LaTa3O9 [C2/m], self-localized hole by DFT-r2SCAN -> trapping energy 0.82 eV, level above valence band 2.02 eV, distortion energy 1.20 eV
YScO2(O2) [Cm], small electron polaron by DFT-r2SCAN -> trapping energy 2.49 eV, level below conduction band 4.09 eV, distortion energy 1.60 eV, hopping barrier 0.87 eV
Ti2FePtSb2 [I-42d], self-localized hole by DFT-r2SCAN (remark: no self-trapped carrier was found) -> trapping energy 0.00 eV
Cd2BeO3 [Cmc2_1], self-localized hole by DFT-r2SCAN -> trapping energy 0.08 eV, level above valence band 0.61 eV, distortion energy 0.53 eV
Sr3Al2As4 [C2/c], small electron polaron by r²SCAN+rVV10 (remark: no self-trapped carrier was found) -> trapping energy 0.00 eV
ordered MgTe0.5Se0.5 [Cm], self-localized hole by r²SCAN+rVV10 (remark: no self-trapped carrier was found) -> trapping energy 0.00 eV
monoclinic AlNbO4, small electron polaron by DFT-r2SCAN -> trapping energy 0.38 eV, level below conduction band 1.20 eV, distortion energy 0.82 eV, hopping barrier 0.15 eV
rock-salt LiH, self-localized hole by DFT-r2SCAN (remark: no self-trapped carrier was found) -> trapping energy 0.00 eV
orthorhombic AgAlO2, self-localized hole by DFT-r2SCAN -> trapping energy 0.63 eV, level above valence band 1.81 eV, distortion energy 1.18 eV, hopping barrier 0.30 eV
Sn2(SO4)3 [P-1], small electron polaron by r²SCAN+rVV10 -> trapping energy 1.64 eV, level below conduction band 3.39 eV, distortion energy 1.75 eV, hopping barrier 0.68 eV
SrWO4 [P4/nbm], self-localized hole by DFT-r2SCAN -> trapping energy 0.80 eV, level above valence band 2.26 eV, distortion energy 1.46 eV
AgCuAl2S4 [I-42m], self-localized hole by DFT-r2SCAN (remark: no self-trapped carrier was found) -> trapping energy 0.00 eV
BeCdGe2P4 [I-4], small electron polaron by DFT-r2SCAN (remark: no self-trapped carrier was found) -> trapping energy 0.00 eV
AgCuAl2O4 [P-6m2], small electron polaron by DFT-r2SCAN (remark: no self-trapped carrier was found) -> trapping energy 0.00 eV
ordered Sr0.5Ca0.5CO3 [Pmc2_1], small electron polaron by DFT-r2SCAN -> trapping energy 1.77 eV, level below conduction band 4.30 eV, distortion energy 2.53 eV, hopping barrier 1.10 eV
ordered Cd0.25Zn0.75Se [P-4m2], small electron polaron by r²SCAN+rVV10 (remark: no self-trapped carrier was found) -> trapping energy 0.00 eV
ZnGa2S4 [P-42m], self-localized hole by DFT-r2SCAN (remark: no self-trapped carrier was found) -> trapping energy 0.00 eV
SiB3 [Imma], self-localized hole by DFT-r2SCAN (remark: no self-trapped carrier was found) -> trapping energy 0.00 eV
Lu5GaS9 [P-1], small electron polaron by DFT-r2SCAN (remark: no self-trapped carrier was found) -> trapping energy 0.00 eV
Ag2MgGeO4 [I-4], self-localized hole by DFT-r2SCAN -> trapping energy 0.56 eV, level above valence band 1.37 eV, distortion energy 0.81 eV, hopping barrier 0.27 eV
BaGa2Ge2O8 [P2_1/c], small electron polaron by DFT-r2SCAN (remark: no self-trapped carrier was found) -> trapping energy 0.00 eV
Mg2Pt3O8 [C2/m], small electron polaron by DFT-r2SCAN -> trapping energy 0.55 eV, level below conduction band 1.51 eV, distortion energy 0.96 eV
burpalite (Na2CaZrSi2O7F2), self-localized hole by DFT-r2SCAN -> trapping energy 1.36 eV, level above valence band 2.97 eV, distortion energy 1.61 eV, hopping barrier 0.61 eV
MgZnSe2 [R3m], self-trapped electron by r²SCAN+rVV10 (remark: no self-trapped carrier was found) -> trapping energy 0.00 eV